First-principles data

[rev-vdW-DF2] surface reaction MoO2(C2H4)I_ads → MoO2I_ads + C2H4_ads over Mo(110): Mo–C distance in the transition state, breaking bond = 3.53 Å, absolute value of the transition-state imaginary frequency, frozen slab = 78 1/cm, Q_ads^TS (Bader, net) = -2.64 e, ZPE(TS) − ZPE(reactant state) = 0.00 eV